Simulation summary

Compound  Case  Functional  out-of-plane distance between the interfacial atomic planes of layers 1 and 2 from the bottom [Å]  out-of-plane distance between the interfacial atomic planes of layers 2 and 3 from the bottom [Å]  out-of-plane distance between the interfacial atomic planes of layers 3 and 4 from the bottom [Å]  out-of-plane distance between the interfacial atomic planes of layers 4 and 5 from the bottom [Å]  out-of-plane distance between the interfacial atomic planes of layers 5 and 6 from the bottom [Å]
6-layer MoS$_2$ stacked as AbA BcB CaC AbA CaC BcB (anion sites upper case, cation sites lower case)  stacking notation starts at the bottom, capitals mark anions  r2SCAN+rVV10  3.104  3.094  3.093  3.095  3.105
6-layer WS$_2$ with AbA BcB AbA BcB CaC BcB stacking  stacking notation starts at the bottom, capitals mark anions  r2SCAN+rVV10  3.131  3.119  3.118  3.119  3.130
6-layer stack of BN in Ab Bc Ca Bc Ca Ab stacking  stacking notation starts at the bottom, capitals mark anions  r2SCAN+rVV10  3.277  3.263  3.258  3.261  3.277